Computed values

## one excess H₂O, molecular or hydrolysed into two hydroxyls, in a-InGaO (In:Ga = 2:1), sites beside voids, averaged
DD-PBE0 results
remark: a learned potential made the glass; not checked against measurements, and a related check on crystals missed
energy as two hydroxyls less that as the whole molecule: -0.61 eV

## one excess H₂O, molecular or hydrolysed into two hydroxyls, in a-InGaO (In:Ga = 3:1), at a site beside a void where it rests at charge 0 as two hydroxyls, with O bonded to In at 2.06 Å, In at 2.16 Å, and O bonded to In at 2.17 Å, In at 2.21 Å
r²SCAN results
remark: a learned potential made the glass; not checked against measurements, and a related check on crystals missed; one site in one model; includes a lasting rearrangement of the glass
energy as two hydroxyls less that as the whole molecule: -0.58 eV